{"compound": "ZrTiC", "space_group": "C2/m, No. 12", "method": "r2SCAN", "volume [Å³ per atom]": 15}
{"compound": "Fm-3m silver (110)/P3221 silica (01-11)", "method": "r2SCAN+rVV10", "remark": "this method failed a lab check: work of separation", "work of separation [J/m²]": 0.529}
{"compound": "I4/mmm Ba2ZrS4 (001)/Fm-3m rubidium hexachlorotellurate (110), lattice match 2", "method": "r2SCAN+rVV10", "work of separation [J/m²]": 0.222, "shortest distance across [Å]": 3.08, "interface dipole [eV]": -0.0730}
{"compound": "C2/m Sb2AsS2 (20-1)/I-4 Hg2GeSe4 (001) heterojunction", "method": "r2SCAN+rVV10 with HSE06 band edges", "valence offset (film less substrate) [eV]": 0.683, "conduction offset (film less substrate) [eV]": 0.169}
{"compound": "interface of β-Ga2O3 with β-AlGa0.75In0.25O3 on a (−201) β-Ga2O3 substrate", "method": "a dielectric-dependent hybrid + SOC", "electron barrier from the first layer into the second [eV]": 0.657, "theoretical first layer's gap [eV]": 5.05, "theoretical second layer's gap [eV]": 5.75}
{"compound": "Fm-3m platinum (111)/P4/mbm Hf3Ge2 (110)", "method": "r2SCAN+rVV10", "work of separation [J/m²]": 5.19, "shortest distance across [Å]": 2.37, "contact potential [eV]": 1.40}
{"compound": "I-4 InPS4 (100) with a P-3m1 tantalum hemicarbide (01-11) overlayer", "method": "r2SCAN+rVV10 with HSE06 band edges", "remark": "this method failed a lab check: a barrier's change between two metals on one substrate", "electron barrier [eV]": 1.63, "hole barrier [eV]": 1.83}
{"compound": "P63/mmc Tm(0001) on P3121 Te(10-10)", "method": "r2SCAN+rVV10", "shortest distance across [Å]": 2.93, "interface dipole [eV]": -1.11}
{"compound": "P6/mmm SrAg5 (0001)/Pm-3m trinickel silicide (111)", "method": "r2SCAN+rVV10", "work of separation [J/m²]": 2.55, "shortest distance across [Å]": 2.49, "contact potential [eV]": -1.47}
{"compound": "R-3m barium hexafluoronickelate(IV) (11-20)/Imm2 SrSi6N8 (100)", "method": "r2SCAN+rVV10", "work of separation [J/m²]": 2.38, "shortest distance across [Å]": 1.61, "interface dipole [eV]": 1.08}
{"compound": "Hf3GeO8", "space_group": "I-42m, No. 121", "method": "r2SCAN", "density [g/cm³]": 9.43, "energy above competing phases [meV/atom]": 12, "cohesive energy [eV/atom]": 7.11}
{"compound": "P63/mmc magnesium (10-10)/Cmcm Fe3Al2Si4 (001)", "method": "r2SCAN+rVV10", "work of separation [J/m²]": 2.20, "shortest distance across [Å]": 2.52, "contact potential [eV]": -0.369}
{"compound": "P-3m1 BaMg2P2 (0001)/Pm-3m strontium titanate (110) heterojunction", "method": "r2SCAN+rVV10 with HSE06 band edges", "valence offset (film less substrate) [eV]": 2.76, "conduction offset (film less substrate) [eV]": 1.18}
{"compound": "P63mc beryllium oxide (11-20)/F-43m yttrium platinum antimonide (110)", "method": "r2SCAN+rVV10", "work of separation [J/m²]": 0.640, "shortest distance across [Å]": 2.54, "interface dipole [eV]": -0.332}
{"compound": "Fm-3m lead (110)/Ia-3 dysprosium oxide (110)", "method": "r2SCAN+rVV10", "shortest distance across [Å]": 2.34, "interface dipole [eV]": 1.42}
{"compound": "P21/c lanthanum oxyorthosilicate (100)/R-3m RbHoSe2 (10-14) heterojunction", "method": "r2SCAN+rVV10 with HSE06 band edges", "remark": "4f levels left out", "valence offset (film less substrate) [eV]": -1.96, "conduction offset (film less substrate) [eV]": 1.71}
{"compound": "F-43m boron nitride (110)/P4/nmm bismuth oxyfluoride (001)", "method": "r2SCAN+rVV10", "work of separation [J/m²]": 1.13, "shortest distance across [Å]": 1.57, "interface dipole [eV]": 1.96}
{"compound": "P63/mmc boron nitride (0001)/F-43m copper(I) chloride (110)", "method": "r2SCAN+rVV10", "work of separation [J/m²]": 0.224, "shortest distance across [Å]": 3.20, "interface dipole [eV]": -0.102}
{"compound": "I41/amd ZrSiO4(100) on F-43m GaSb(110)", "method": "r2SCAN+rVV10", "work of separation [J/m²]": 0.779, "shortest distance across [Å]": 2.00, "interface dipole [eV]": -0.198}
{"compound": "P63mc cadmium selenide (10-10)/Pm-3m barium stannate (100)", "method": "r2SCAN+rVV10", "work of separation [J/m²]": 0.929, "shortest distance across [Å]": 2.30, "interface dipole [eV]": 1.48}
{"compound": "Pnma magnesium tetraboride (001)/P42/mnm titanium dioxide (101), lattice match 3", "method": "r2SCAN+rVV10", "work of separation [J/m²]": 2.48, "shortest distance across [Å]": 1.44, "interface dipole [eV]": -0.797}
{"compound": "6H silicon carbide (0001)B/P63/mmc molybdenum ditelluride (0001)", "method": "r2SCAN+rVV10", "work of separation [J/m²]": 0.704, "shortest distance across [Å]": 2.64, "interface dipole [eV]": 0.618}
{"compound": "F-43m aluminum antimonide (100)/I-4 InPS4 (100)", "method": "r2SCAN+rVV10", "work of separation [J/m²]": 0.823, "shortest distance across [Å]": 2.21, "interface dipole [eV]": -0.377}
{"compound": "Fm-3m hafnium oxide (111)/P63/m Ca5P3O12F (0001)", "method": "r2SCAN+rVV10", "work of separation [J/m²]": 0.788, "shortest distance across [Å]": 2.16, "interface dipole [eV]": 1.53}